First-principles data

With r²SCAN+rVV10, we obtain for CuGaGeP$_3$ (No. 2) a ρ of 4.39 g/cc, an energy relative to competing phases of 56 meV/atom, an E$_{coh}$ per atom of 3.86 eV/atom and a density of states at the Fermi level of 0.06 per eV per atom.
With DFT (r2SCAN), we obtain for CaCdO$_3$TeV (No. 4) a ρ of 4.89 g/cc, an energy relative to competing phases of 151 meV/atom, an E$_{coh}$ per atom of 4.83 eV/atom and a density of states at the Fermi level of 0.03 per eV per atom.